First-principles data

- SrTa2V2O11 (#9): r2SCAN+U calculated least direct gap 3.25 eV
- CsBaP (#62): r2SCAN formation energy -0.89 eV/atom
- NaGeB6 (#74): MPB, on r2SCAN with the gap of HSE06 shortest wavelength at which a waveguide's dispersion is anomalous 593 nm
- LaNdO2Te (I4mm), temperature: 300: r2SCAN lattice thermal conductivity in its best direction at 300 K by the Boltzmann equation in r2SCAN 9.52 W/(m K), mean lattice thermal conductivity with one isotope of each element at 300 K by the Boltzmann equation in r2SCAN 7.77 W/(m K), share of the heat-carrying phonons' scattering that is by four-phonon collisions at 300 K by the Boltzmann equation in r2SCAN 12.9 %, free path beyond which half of the heat is carried at 300 K by the Boltzmann equation in r2SCAN 20.7 nm, lattice thermal conductivity along a at 300 K by the Boltzmann equation in r2SCAN 9.52 W/(m K), lattice thermal conductivity along b at 300 K by the Boltzmann equation in r2SCAN 9.52 W/(m K)
- B2AsP (P-4m2): HSE06 magnetic moment 0.00 μB/atom
- LiBiI4 (#10): HSE06 calculated least direct gap 2.68 eV
- TlHg3Cd3SnAs3Se12 (R3): r2SCAN+rVV10 magnetic moment 0.00 μB/atom
- Ba2Au3Zn (#69): r2SCAN, from the optical spectrum plasma energy of the free electrons 4.12 eV